Ca₂PF (010) surface [Pmmn], 4.2 Å film; LDA; surface energy: 0.82 J/m²
VIr3 [Pm-3m], Nb substituting for V, 1 in 8; HSE06; density of states within about 0.4 eV of the Fermi level: 0.341 states/eV per atom
Cu₇GaAl₄ [P-1], neutral Ga(Al) defect (next to 4 Al and 8 Cu), 24-atom cell; r²SCAN; mean outward shift of the defect site's first shell of neighbours: 0.005 Å; largest shift of a host atom: 0.021 Å
wurtzite zinc oxide [P6₃mc]; TASK; median energy of the optical transitions: 10.82 eV